First-principles data

| Formula | Symmetry | Functional | Remark | net magnetic moment μ [μ_B/atom] |
|---|---|---|---|---|
| LaGeO₂N | C2/c | r²SCAN+rVV10 | - | 0.00 |
| zinc indium gallium oxide (Zn₁₄InGa₃O₂₀) | P2/m | DFT (r2SCAN) | - | 0.00 |
| MoB6O12 | R-3 | DFT (r2SCAN) | - | 0.00 |
| GdCrAs₃₀Te₁₆Se₃₂ | Cm | r²SCAN+rVV10 | the magnetic order is undecided | 0.12 |
| intermetallic LuPtSn | F-43m | DFT (r2SCAN) | - | 0.00 |
| thallium calcium vanadium oxide (TlCa₂V₃O₁₀) | P2₁/m | hybrid DFT (HSE06) | - | 0.00 |
| Ba₂La₂ThSb₃S₂ | I4/mmm | r²SCAN+rVV10 | - | 0.00 |
| rubidium copper telluride (RbCuTe) | P4/nmm | r²SCAN+rVV10 | - | 0.00 |
| AlW2O6 | P-1 | DFT (r2SCAN) | - | 0.00 |
| CdAl₂SiP₄ | I-4 | r²SCAN+rVV10 | - | 0.00 |
| TlBaHfTaO₆ | F-43m | HSEsol | - | 0.00 |
| r-BS | R-3m | rev-vdW-DF2 | - | 0.00 |
| K₅Mo₄SbO₁₆ | P-1 | DFT (r2SCAN) | - | 0.00 |
| intermetallic LaSm₂Co | Pnma | DFT (r2SCAN) | 4f moments left out | 0.07 |
| rhodium platinum phosphide (RhPtP₄) | P2₁/c | DFT (r2SCAN) | - | 0.00 |
| Ni₉Cu₃Ge₄Si₂ | P-62m | DFT (r2SCAN) | - | 0.00 |